At the optB88-vdW on rev-vdW-DF2 geometries level, an ordered monolayer of the carboxylic acid C13H26O2 (R-COOH → RCOO* + ½ H2, R = dodecyl) on bare Cu(111) surface (surface density 3.64 molecules per nm², 1 in each cell) (remark: not checked against measurements) shows a grafting energy per molecule from the vapour onto the ungrafted surface (favourable when negative) of -2.01 eV.
At the optB88-vdW on rev-vdW-DF2 geometries level, an ordered monolayer of the phosphonic acid C12H27O3P (R-PO(OH)2 → RPO3H* + H*, R = dodecyl, H* on a surface anion) on bare (101) surface of anatase TiO2 (surface density 5.17 molecules per nm², 2 in each cell) (remark: not checked against measurements; protons moved, so the layer isn't quite the equation's product) shows a grafting energy per molecule from the vapour onto the ungrafted surface (favourable when negative) of -3.38 eV.
At the rev-vdW-DF2 level, an ordered monolayer of the thiol C6H5F9S (R-SH → RS* + H*, R = 1H,1H,2H,2H-perfluorohexyl, H* on a surface anion) on bare α-Al2O3(0001) (2.56 molecules per nm², 1 per cell) (remark: not checked against measurements) shows a grafting energy per molecule from the vapour onto the ungrafted surface (favourable when negative) of -2.21 eV and a reaction energy per unit area relative to the uncoated surface and gas-phase molecules (negative = favorable) of -5.6 eV/nm².
At the BEEF-vdW on rev-vdW-DF2 geometries level, an ordered monolayer of the thiol C8H18S (R-SH → RS* + H*, R = octyl, H* on a surface anion) on clean (001) surface of monoclinic HfO2 (surface density 2.53 molecules per nm², 2 in each cell) (remark: not checked against measurements; includes a rearrangement of the surface) shows a grafting energy per molecule from the vapour onto the ungrafted surface (favourable when negative) of -1.58 eV.